DFT results

Task: estimate the r2SCAN+rVV10 shifted to the HSE06 gap result for CsK2PuCl6 in R3, #146.
Answer: lowest photon energy with direct absorption coefficient α_dir ≥ 1 μm⁻¹ 6.23 eV, calculated optical absorption onset relative to Eg 2.46 eV, lowest photon energy with direct absorption coefficient α_dir ≥ 10 μm⁻¹ 6.37 eV, direct contribution to the absorption coefficient at 589 nm 0.00 per μm and ideal solar cell efficiency for a 0.5 μm thick absorber with direct absorption only 0.0 %